Computed values

We ran r2SCAN+rVV10 on a single Ag adatom on diamond(111), with one H on each top C atom (remark: this method missed its lab check on barriers; a barrier under about 0.01 eV isn't resolved; the search for paths was incomplete; a saddle lies slightly off the traced path) and found that its surface migration energy by the hopping mechanism, easiest direction is 0.006 eV.
We ran r2SCAN+rVV10 on a Co adatom on Pt(100) (remark: this method missed its lab check on barriers) and found that its surface migration energy by the hopping mechanism, easiest direction is 1.049 eV and its adatom–substrate atom exchange barrier is 0.690 eV.
When a single Ge adatom on 4H-SiC(0001), with one H on each top Si atom is calculated with rev-vdW-DF2 (remark: the same calculation in r2SCAN+rVV10 missed its lab check on barriers; the adatom is metastable, as it's lower once it enters or rearranges the surface; it may sink or react before it hops; it has partly or wholly broken a bond of the surface; assumes that the spin changes freely along the path), the surface migration energy by the hopping mechanism, easiest direction is 1.040 eV.
When a single Ti adatom on Ti(0001) with 3% in-plane biaxial tension is calculated with RPBE (remark: not checked against measurements), the surface migration energy by the hopping mechanism, easiest direction is 0.048 eV.
When an isolated Cu atom on a WS2 monolayer under 3% in-plane biaxial tensile strain is calculated with PBEsol (remark: the same calculation in r2SCAN+rVV10 missed its lab check on barriers), the surface migration energy by the hopping mechanism, easiest direction is 0.298 eV.
When a Fe adatom on W(211) is calculated with r2SCAN+rVV10 (remark: this method missed its lab check on barriers; the slab's magnetism may be an artefact), the surface migration energy by the hopping mechanism, easiest direction is 0.577 eV, the hopping diffusion barrier along the second easiest direction is 1.627 eV and the adatom–substrate atom exchange barrier is 2.173 eV.
When a single Ni atom adsorbed on the Cu(110) surface at a biaxial tensile strain of 1.5% is calculated with PBEsol (remark: not checked against measurements; the adatom is metastable, as it's lower once it enters or rearranges the surface), the surface migration energy by the hopping mechanism, easiest direction is 0.358 eV, the hopping diffusion barrier along the second easiest direction is 1.708 eV and the adatom–substrate atom exchange barrier is 0.387 eV.
When a single Ge atom adsorbed on monolayer 1T-ZrS2 is calculated with r2SCAN+rVV10 (remark: this method missed its lab check on barriers; may depend on the cell and k-mesh), the surface migration energy by the hopping mechanism, easiest direction is 0.534 eV.
When a single Ni adatom on Ag(111) under 1.5% of biaxial tension is calculated with PBEsol (remark: not checked against measurements), the surface migration energy by the hopping mechanism, easiest direction is 0.077 eV.
We ran r2SCAN+rVV10 on a Ge adatom on Zn(0001) (remark: this method missed its lab check on barriers) and found that its surface migration energy by the hopping mechanism, easiest direction is 0.115 eV.
We ran PBEsol on an adsorbed S monomer on the clean (0001) surface of beta-Si3N4 (remark: the same calculation in r2SCAN+rVV10 missed its lab check on barriers; a lower route may have been missed; the adatom is metastable, as it's lower once it enters or rearranges the surface; it may sink or react before it hops; the surface is metastable, as it has a lower form) and found that its surface migration energy by the hopping mechanism, easiest direction is 2.048 eV.
When a lone platinum adatom on a hexagonal BN monolayer is calculated with rev-vdW-DF2 (remark: the same calculation in r2SCAN+rVV10 missed its lab check on barriers), the surface migration energy by the hopping mechanism, easiest direction is 0.725 eV.
When a single aluminum adatom on tantalum (110) subjected to 3% in-plane biaxial compression is calculated with r2SCAN+rVV10 (remark: not checked against measurements), the surface migration energy by the hopping mechanism, easiest direction is 0.276 eV.
When a Si adatom on Mo(100) is calculated with r2SCAN+rVV10 (remark: this method missed its lab check on barriers; the slab's magnetism may be an artefact), the surface migration energy by the hopping mechanism, easiest direction is 1.653 eV, the hopping diffusion barrier along the second easiest direction is 1.992 eV and the adatom–substrate atom exchange barrier is 2.012 eV.
We ran r2SCAN+rVV10 on a single Zn adatom on uncoated RuAl(110) (remark: this method missed its lab check on barriers; the program warned about an electronic state; the slab's magnetism may be an artefact) and found that its surface migration energy by the hopping mechanism, easiest direction is 0.407 eV and its hopping diffusion barrier along the second easiest direction is 0.599 eV.
When a single F adatom on uncoated InP(110) is calculated with rev-vdW-DF2 (remark: the same calculation in r2SCAN+rVV10 missed its lab check on barriers), the surface migration energy by the hopping mechanism, easiest direction is 0.206 eV and the hopping diffusion barrier along the second easiest direction is 0.767 eV.
We ran rev-vdW-DF2 on a single Rh atom adsorbed on monolayer 1T-HfS2 (remark: the same calculation in r2SCAN+rVV10 missed its lab check on barriers) and found that its surface migration energy by the hopping mechanism, easiest direction is 0.874 eV.
When a lone titanium adatom on monolayer MoSe2 is calculated with PBEsol (remark: the same calculation in r2SCAN+rVV10 missed its lab check on barriers; a closer site of lower spin may have been missed), the surface migration energy by the hopping mechanism, easiest direction is 0.614 eV.
When a single Sb adatom on Si(100)-(2×1), with one H on each dimer atom is calculated with PBEsol (remark: the same calculation in r2SCAN+rVV10 missed its lab check on barriers), the surface migration energy by the hopping mechanism, easiest direction is 1.534 eV and the hopping diffusion barrier along the second easiest direction is 1.608 eV.
We ran RPBE on a Cr adatom on Re(0001) (remark: the same calculation in r2SCAN+rVV10 missed its lab check on barriers; functionals disagree on its spin) and found that its surface migration energy by the hopping mechanism, easiest direction is 0.107 eV.
When a single platinum adatom on gold (111) subjected to 3% in-plane biaxial compression is calculated with RPBE (remark: not checked against measurements), the surface migration energy by the hopping mechanism, easiest direction is 0.081 eV.